Computed values

When the (001) surface plane of Sr3Au2Sn2 intermetallic (C2/m, No. 12) (slab thickness = 22.7 Å) is calculated with DFT-r2SCAN, the mean distance to the nearest neighbour is 3.000 Å, the distance between the film's outermost nuclei is 20.65 Å and the shortest distance between two atoms is 2.708 Å. We ran DFT-PBEsol on the (001) surface of Mn2Ni4Zn3 (C2/m) (22.1 Å film) and found that its mean distance to the nearest neighbour is 2.460 Å, its distance between the film's outermost nuclei is 21.11 Å and its shortest distance between two atoms is 2.420 Å. We ran DFT-r2SCAN on the (110) surface of Ru4AuAl5 (P4/mmm) (8.6 Å film) and found that its mean distance to the nearest neighbour is 2.542 Å, its distance between the film's outermost nuclei is 6.822 Å and its shortest distance between two atoms is 2.452 Å. When the (110) surface plane of RuIr2NiAl4 intermetallic (P4mm, No. 99) (slab thickness = 4.2 Å) is calculated with DFT-r2SCAN, the mean distance to the nearest neighbour is 2.498 Å, the distance between the film's outermost nuclei is 2.205 Å and the shortest distance between two atoms is 2.428 Å. We ran DFT-r2SCAN on the (100) surface plane of Sc2ZnAl2 intermetallic (P4/mbm, No. 127) (slab thickness = 13.1 Å) and found that its mean distance to the nearest neighbour is 2.696 Å, its distance between the film's outermost nuclei is 12.17 Å and its shortest distance between two atoms is 2.534 Å. We ran DFT-HSE06 on a Pb3S2I2(001) slab (C2/m, No. 12) (slab thickness = 16.2 Å) and found that its mean distance to the nearest neighbour is 2.892 Å, its distance between the film's outermost nuclei is 14.38 Å and its shortest distance between two atoms is 2.678 Å. We ran DFT-HSE06 on a Cu2SiS3(010) slab (Imm2, No. 44) (slab thickness = 10.8 Å) and found that its mean distance to the nearest neighbour is 2.160 Å, its distance between the film's outermost nuclei is 9.161 Å and its shortest distance between two atoms is 2.068 Å. When a Sn2Ge3SeTe4(100) slab (Imm2, No. 44) (slab thickness = 6.3 Å) is calculated with DFT-r2SCAN, the mean distance to the nearest neighbour is 2.820 Å, the distance between the film's outermost nuclei is 4.319 Å and the shortest distance between two atoms is 2.516 Å. When the (010) surface of Pd2PtGe2 (Cmc21) (20.4 Å film) is calculated with DFT-r2SCAN, the mean distance to the nearest neighbour is 2.485 Å, the distance between the film's outermost nuclei is 19.61 Å and the shortest distance between two atoms is 2.410 Å. We ran DFT-r2SCAN on the (100) surface plane of Fe7Ir intermetallic (I4/mmm, No. 139) (slab thickness = 4.0 Å) and found that its mean distance to the nearest neighbour is 2.445 Å, its distance between the film's outermost nuclei is 2.305 Å and its shortest distance between two atoms is 2.414 Å. We ran DFT-r2SCAN on the (110) surface plane of Nb2Mo3 intermetallic (P4/mmm, No. 123) (slab thickness = 4.5 Å) and found that its mean distance to the nearest neighbour is 2.597 Å, its distance between the film's outermost nuclei is 2.164 Å and its shortest distance between two atoms is 2.509 Å. We ran r2SCAN+D3(BJ) on a two-dimensional (2D) nanosheet of W5S7Se3 (Cm, No. 8) (thickness 1 layer) and found that its mean distance to the nearest neighbour is 2.427 Å, its height between the outermost atoms is 3.458 Å, its lattice constant a is 3.210 Å and its lattice constant b is 27.75 Å. We ran DFT-HSE06 on the (010) surface plane of magnesium cadmium selenide MgCd2Se3 (Imm2, No. 44) (slab thickness = 6.4 Å) and found that its mean distance to the nearest neighbour is 2.582 Å, its distance between the film's outermost nuclei is 4.475 Å and its shortest distance between two atoms is 2.576 Å. When a two-dimensional (2D) nanosheet of orthorhombic thallium bromide (thickness 1 layer) is calculated with r2SCAN+rVV10, the mean distance to the nearest neighbour is 3.072 Å, the height between the outermost atoms is 3.508 Å and the lattice constant a is 4.601 Å. When a cesium silver bismuth chloride(100) slab (I4/m, No. 87) (slab thickness = 3.8 Å) is calculated with DFT-PBEsol, the mean distance to the nearest neighbour is 2.670 Å, the distance between the film's outermost nuclei is 2.606 Å and the shortest distance between two atoms is 2.366 Å. We ran DFT-HSE06 on a ZnInAsTe(11-20) slab (R3m, No. 160) (slab thickness = 4.3 Å) and found that its mean distance to the nearest neighbour is 2.507 Å, its distance between the film's outermost nuclei is 2.755 Å and its shortest distance between two atoms is 2.430 Å. We ran DFT-HSE06 on a double perovskite La2FeCoO6(11-20) slab (R-3, No. 148) (slab thickness = 8.2 Å) and found that its mean distance to the nearest neighbour is 1.987 Å, its distance between the film's outermost nuclei is 7.464 Å and its shortest distance between two atoms is 1.815 Å. We ran DFT-r2SCAN on the (101) surface plane of Ti3Mo2Zn intermetallic (P4/mmm, No. 123) (slab thickness = 6.0 Å) and found that its mean distance to the nearest neighbour is 2.547 Å, its distance between the film's outermost nuclei is 4.643 Å and its shortest distance between two atoms is 2.474 Å. We ran DFT-PBEsol on the (110) surface plane of RuSn4 intermetallic (Ccce, No. 68) (slab thickness = 8.2 Å) and found that its mean distance to the nearest neighbour is 2.653 Å, its distance between the film's outermost nuclei is 7.258 Å and its shortest distance between two atoms is 2.596 Å. We ran DFT-r2SCAN on the (110) surface plane of TaRuCoZn intermetallic (F-43m, No. 216) (slab thickness = 16.9 Å) and found that its mean distance to the nearest neighbour is 2.549 Å, its distance between the film's outermost nuclei is 15.34 Å and its shortest distance between two atoms is 2.455 Å. When a two-dimensional (2D) nanosheet of CrPS3Te (C2/m, No. 12) (thickness 1 layer) is calculated with r2SCAN+rVV10, the mean distance to the nearest neighbour is 2.173 Å, the height between the outermost atoms is 3.634 Å, the lattice constant a is 7.584 Å and the lattice constant b is 11.77 Å. When the (100) surface plane of strontium calcium bismuth sulfide Sr2Ca2Bi2S (I4/mmm, No. 139) (slab thickness = 10.3 Å) is calculated with DFT-r2SCAN, the mean distance to the nearest neighbour is 2.951 Å, the distance between the film's outermost nuclei is 8.730 Å and the shortest distance between two atoms is 2.617 Å. We ran DFT-HSE06 on the (11-20) surface of SnGe4Se2Te3 (R3m) (8.3 Å film) and found that its mean distance to the nearest neighbour is 2.692 Å, its distance between the film's outermost nuclei is 6.656 Å and its shortest distance between two atoms is 2.500 Å. We ran DFT-PBEsol on the (11-20) surface plane of potassium terbium sulfide KTbS2 (R-3m, No. 166) (slab thickness = 4.0 Å) and found that its mean distance to the nearest neighbour is 2.709 Å, its distance between the film's outermost nuclei is 2.285 Å and its shortest distance between two atoms is 2.568 Å.